DFT results

DFT-LDA predicts that Ge(Ga) (next to 1 As and 3 Sb) in Ga2In5As3Sb4 (Cm) (sublattice concentration 1/6) has a calculated electronic gap between occupied and empty levels of 0.000 eV.

HSE06 hybrid DFT gives Ti substituting for Y in Y3MoO6 (R-3) (16.7% Ti) a calculated electronic gap between occupied and empty levels of 2.571 eV, a total spin moment per cell of 7 Bohr magnetons and a highest spin magnetic moment among all atomic sites of 2.500 Bohr magnetons.

r²SCAN50 gives RuY6I10 (P-1) a calculated electronic gap between occupied and empty levels of 2.759 eV.

r²SCAN-L predicts that As(Te) (site 6 of 7) in Hg6CdTe7 (Cm) (sublattice concentration 1/21) has a calculated electronic gap between occupied and empty levels of 0.000 eV.

HSE06 hybrid DFT predicts that Al(Cu) in stannite SnHgCu2S4 (sublattice concentration 1/8) has a calculated electronic gap between occupied and empty levels of 0.000 eV.

HSE06 hybrid DFT predicts that Sn5GeSe6 (C2/m) has a calculated electronic gap between occupied and empty levels of 0.000 eV.

CAM-B3LYP gives V(Po)^× in Rb2PoBr6 (I4/m) (periodic cell with 36 atoms) a calculated electronic gap between occupied and empty levels of 2.394 eV, a total spin moment per cell of 4 Bohr magnetons and a highest spin magnetic moment among all atomic sites of 0.609 Bohr magnetons.

DSH gives Co substituting for W in Ba2WO5 (Pnma) (1 in 4) a calculated electronic gap between occupied and empty levels of 2.477 eV, a total spin moment per cell of 3 Bohr magnetons and a highest spin magnetic moment among all atomic sites of 3.038 Bohr magnetons.

BLYP predicts that Al(Ge) (site 3 of 3) in SnGe5Te6 (Pm) (sublattice concentration 1/10) has a calculated electronic gap between occupied and empty levels of 0.000 eV.

HSE06 hybrid DFT gives Zr(Mg) in β-Mg2Si (3.85% Zr-doped) a calculated electronic gap between occupied and empty levels of 0.000 eV.

HSE06 hybrid DFT gives Hg2STe (I-42d) a calculated electronic gap between occupied and empty levels of 0.018 eV.

DFT (PBEsol) gives Au(Zn) (site 4 of 4) in Zn4STe3 (P3m1) (sublattice concentration 1/16) (remark: doubtful: the moment doesn't fit the electron count, so bands are partly filled on this k-mesh) a calculated electronic gap between occupied and empty levels of 0.000 eV and a calculated largest eigenvalue gap in the neighborhood of the Fermi level of 0.252 eV.